DFT results

When aqueous Si-N acid hydrolysis of Si(NH2)2F-NHSiH3 (SiN cluster model) with H3O⁺ (3 additional explicit water molecules, 1 M etchant, associative mechanism) is calculated with DLPNO-CCSD(T)/CBS//B3LYP-D4 plus ωB97M-V/SMD solvation (remark: this method missed its lab check; in ωB97M-V/SMD it lies below a neighboring minimum, so is no barrier from that side), the ΔG‡ of TS3 (step with 2 H transfers) with respect to the separated reactants at 25 °C is -12.9 kJ mol⁻¹.
When solid Zn(C19H27N2)(Me) (C19H27N2 has SMILES c1ccc([N-]C2CCCCC2)c(=NC2CCCCC2)cc1) (molecular crystal, space group P-1, 4 formula units per primitive cell) is calculated with rev-vdW-DF2 (remark: this method missed its lab check on differences between like compounds; this functional's sublimation energies depend on the pseudopotentials), the magnitude of the static lattice energy (vibrations neglected) is 143.6 kJ mol⁻¹, the enthalpy of sublimation at 298 K, estimated as the static sublimation energy minus 2RT is 138.7 kJ mol⁻¹, the cohesive energy of the crystal relative to unrelaxed molecules is 147.5 kJ mol⁻¹ and the monomer relaxation energy E(optimized) − E(crystal geometry) is -3.9 kJ mol⁻¹.
When a full inhibitor layer of butanoic acid (bound by nPrCOOH → C4H7O2* + ½ H2) on clean (0001) surface of ruthenium (1.57 nm² slab cell, inhibitor loading 6.3 molecules/nm²) is calculated with r2SCAN+rVV10 (remark: this method missed its lab check on layers' densities and losses), the mean per-molecule reaction energy (ΔE) is -1.76 eV and the ΔEr of re-attaching the weakest-held molecule is -1.66 eV.
We ran ωB97M-V//r2SCAN+rVV10 on the ligand transfer F* + Zn(CH3)2 → CH3* + ZnF(CH3), which hands CH3 to a top Al atom (originally bonded to 3 O and 3 F) on F-terminated α-Al2O3(0001) (15.3 F/nm²) (A = 1.37 nm² per surface cell) (remark: r2SCAN+rVV10 missed its lab check on barriers; a surface atom is also pulled from its site; the product has a lower form) and found that its Ea,overall (largest rise from any state to a later one, incl. desorption) is 3.37 eV.
When W on B's site in cubic BAs [F-43m] (charge -1, W relaxed off the site, like an interstitial beside a vacancy) is calculated with DFT (PBEsol) (remark: rough, as its electronic state depends on the k-points), the W–As distance (7th nearest As among the neighbors of W and of its original site) is 3.98 Å.
We ran optB88-vdW//rev-vdW-DF2 on the reaction AlCpCl2* → AlCpCl* + Cl* on Al/Ir-terminated IrAl(110) (remark: this method puts whole depositions too far uphill) and found that its reaction energy for separately adsorbed reactants and products is 0.07 eV.
We ran HSE06 on r2SCAN geometries on an In atom (bonded to 5 O and 1 H; to 6 O without the defect; 2.30 Å from the defect) at an O vacancy holding one H (charge +1; as H on metal; the missing O was bonded to 4 In; nearest metals In at 2.0 Å, In at 2.3 Å, In at 2.6 Å, In at 2.6 Å and In at 3.5 Å) in a-InGaZnO (In:Ga:Zn = 4:1:1) (remark: such values missed their lab check, which had only other elements; a learned potential made the glass) and found that its C_Q (e²qQ/h) of ¹¹⁵In is 126 MHz.
We ran r2SCAN+rVV10 on a single Gd adatom on the Ag(111) surface (remark: this method missed its lab check on barriers) and found that its minimum activation energy for surface diffusion by hopping is 0.034 eV.
When an O vacancy near the interface of amorphous HfO2 on monolayer MoS2 (2.1 Å into the amorphous HfO2 from interface 1, at a site bonded to 3 Hf, Fermi level at the VBM of monolayer MoS2, against O2 molecules) is calculated with HISS (remark: one site in one model; a lower structure may be missing; not checked against measurements), the formation energy (q = +2) is -0.60 eV.
When an O atom (bonded to 4 In; 3.45 Å from the defect) at an O vacancy holding one H (charge +1; as H on metal; the missing O was bonded to 2 In and 2 Zn; nearest metals Zn at 2.0 Å, Zn at 2.0 Å, In at 2.1 Å, Zn at 3.2 Å and Ga at 3.3 Å) in amorphous InGaZnO4 (cooled at 270 K/ps) is calculated with HSE06 on r2SCAN geometries (remark: such values missed their lab check; a learned potential made the glass; includes a lasting rearrangement of the glass), the ¹⁷O quadrupole coupling C_Q (eQV_zz/h) is 2.29 MHz.
We ran transition-state theory on r2SCAN+rVV10 (no better than guessing on published processes) on the initial uptake of TaCl5 after the inhibitor (dimethylamino)trimethylsilane (100 Pa; a layer with a one-molecule gap in each cell wherever it stays, which leaves SiOCH with none) on clean Cu(111) vs. methylated amorphous SiO2 as a proxy for SiOCH, with Si-CH3 and OH densities of 2.8 and 1.4 nm⁻² (under 10 Pa of precursor) (remark: this method missed its lab check on sticking probabilities; first steps on ideal surfaces, not a film's selectivity; one patch of a glass that a learned potential made; the limits are for a further step that takes 1 s or no time; the slab may have a lower form; this approach missed its lab check on selectivity) and found that its log10 uptake-rate ratio, Cu(111) over SiOCH, at 400 °C (lower bound) is -0.2, its log10 uptake-rate ratio, Cu(111) over SiOCH, at 550 °C (lower bound) is -2.3, its upper limit of log10 of the uptake rate on Cu(111) over that on SiOCH at 400 °C is 2.0 and its upper limit of log10 of the uptake rate on Cu(111) over that on SiOCH at 550 °C is 2.5.
We ran HSE06 on r2SCAN geometries on an O atom (bonded to 3 In; 3.45 Å from the defect) at interstitial H (charge -1; as H on metal; nearest metals In at 1.7 Å, In at 2.0 Å, Ga at 2.6 Å, Ga at 2.7 Å and Ga at 3.5 Å) in a-InGaZnO (In:Ga:Zn = 3:2:1) (remark: such values missed their lab check; a learned potential made the glass; usually not the lowest form at this charge) and found that its ¹⁷O quadrupole coupling C_Q (eQV_zz/h) is 5.64 MHz.
We ran ωB97M-V//ωB97X-D3(BJ) on gaseous TaI2⁻ (triplet, anion of: tantalum diiodide) (remark: a ground state's spin is unsure) and found that its E_elec(S = 2) − E_elec(S = 1) is 0.35 eV.
We ran r2SCAN on r2SCAN+rVV10 geometries on one Ne atom in amorphous SiO2 (low density) (lowest-energy site in one cell, centered 3.07 Å from the nearest atom of the pristine glass, shortest contact Ne–O 3.08 Å) (remark: not checked against measurements; the glass is a bond-switching model) and found that its insertion energy (from the gas phase, negative when bound) is -0.04 eV.
We ran r2SCAN meta-GGA on the complex formed by copper substituting for zinc and the oxygen vacancy in zinc oxide (ZnO) (defect charge of +1) and found that its q_Bader(Zn) for one atom 3.7 Å from the defect center is 1.27 e, its mean Bader charge per atom for 2 Zn atoms lying 3.9 Å from the defect center is 1.27 e, its mean Bader charge per atom for 2 O atoms lying 3.9 Å from the defect center is -1.26 e and its mean Bader charge per atom for 2 O atoms lying 4.3 Å from the defect center is -1.26 e.
When the gas-phase dissociative electron attachment e⁻ + Zr(CH2Ph)Cl3 → ZrCl3⁻ + CH2Ph is calculated with PBE0-D3(BJ)//ωB97X-D3(BJ) (remark: not checked against measurements; a ground state's spin is unsure), the thermochemical threshold at 0 K is 1.35 eV.
When the reaction B2* → 2 B* on Mo(321) is calculated with harmonic transition-state theory on rev-vdW-DF2 (remark: this method missed its lab check on barriers), the log10(kf/s⁻¹) at 200 °C is 1.8, the log10(kf/s⁻¹) at 300 °C is 3.8, the log10(kf/s⁻¹) at 400 °C is 5.2 and the log10 of the reverse rate constant in s⁻¹ at 300 °C, per site at unit coverages is 5.2.
When [SnCl(OH)2]⁻ in aqueous solution (TPY-3 geometry, singlet spin state) is calculated with B3LYP-D4/C-PCM with no outer waters, the maximum harmonic frequency ω_max is 3786 1/cm.
When the complex formed by carbon substituting for oxygen and tantalum substituting for hafnium in monoclinic hafnium oxide (q = -2, 4-coordinate O site, point group C1) is calculated with RPBE at r2SCAN's lattice, the C-Ta bond distance at the defect site is 2.014 Å.
When the gas-phase reaction TiBr4 → TiBr3 + Br is calculated with a collision-limit estimate on CCSD(T)//PBE0-D3(BJ) with Lindemann falloff (remark: not checked against measurements), the log10(k_max / s⁻¹) at 300 °C in 100 Pa N2, with k_max an upper bound on the rate constant is -12.6.
When an In atom (bonded to 6 O at 2.13 to 2.27 Å) (the higher in coupling of 2 such) in a-InGaZnO (In:Ga:Zn = 5:1:3) (quenched structure 2, no defects) is calculated with HSE06 on r2SCAN geometries (remark: such values missed their lab check, which had only other elements; a learned potential made the glass), the C_Q (e²qQ/h) of ¹¹⁵In is 131 MHz.
We ran r2SCAN+rVV10 on TiI4 adsorbed on Si(100)-(2×1), with one H on each dimer atom (1.18 nm² cell) and found that its change in surface dipole moment per simulation cell upon adsorption (positive when its positive end faces outward) is 0.00 e Å, its shift in the adsorption energy due to zero-point vibrations is 0.01 eV and its entropy change upon adsorption within the harmonic approximation, T = 250 °C, p = 1 bar is -181 J/(mol K).
We ran HISS on Cu on In's site in bixbyite In2O3 [Ia-3] (on the In site with 6 O neighbours at a mean 2.19 Å, net spin 2 μB at charge 0 and 1 μB at charge -1, in a metastable form at charge 0) (remark: this method missed its lab check) and found that its acceptor ionization energy (0/-) is 1.43 eV and its acceptor level (0/-) below Ec is 2.11 eV.
When gaseous PtO3⁻ (doublet, anion of: platinum trioxide) is calculated with ωB97X-D3(BJ), the Hirshfeld charge q(Pt) is 0.47 e, the least positive Hirshfeld partial charge among the oxygen atoms is -0.52 e, the most positive O net atomic charge by Hirshfeld partitioning is -0.42 e, the spin population (Hirshfeld) of the platinum atom is 0.39, the lowest Hirshfeld spin population among the oxygen atoms is 0.06 and the highest Hirshfeld-partitioned spin population at a single O center is 0.50.